DFT results

Au$_2$Ag$_7$ in P$\bar{3}$1m, No. 162; r²SCAN+SOC (remark: doubtful: it includes the strain energy of another functional's geometry); E$_{form}$: -0.04 eV atom⁻¹
BaSr$_2$Lu$_2$O$_5$Te in I4mm, No. 107; r2SCAN meta-GGA; E$_{form}$: -3.19 eV atom⁻¹
MgGaAlSe2S2 in C2; r2SCAN meta-GGA; E$_{form}$: -1.14 eV atom⁻¹
Na3YCl6 in R-3; WC; E$_{form}$: -2.06 eV atom⁻¹
Ba$_4$Pd$_8$As$_4$BiSb$_3$ in Amm2, No. 38; r2SCAN meta-GGA; E$_{form}$: -0.84 eV atom⁻¹
TaNb$_2$WS$_8$ in Imm2, No. 44; rev-vdW-DF2; E$_{form}$: -1.14 eV atom⁻¹
Mo$_5$WGe$_6$Si$_6$ in Amm2, No. 38; N12 (remark: doubtful: it includes the strain energy of another functional's geometry); E$_{form}$: -0.53 eV atom⁻¹
CoIrAl2O8 in Immm; DFT (PBEsol) (remark: doubtful); E$_{form}$: -1.74 eV atom⁻¹